Computed values

Compound; Case; Functional; Remark; ΔG°(25 °C) [kJ mol⁻¹]
aqueous conversion of [NiCl(OH)(H2O)4] (octahedral, triplet) to [NiCl(OH)(H2O)3] (square pyramidal, triplet); water gained or lost referenced to the liquid; ωB97M-V/SMD//B3LYP-D4 with no outer waters; not checked against measurements; 12.9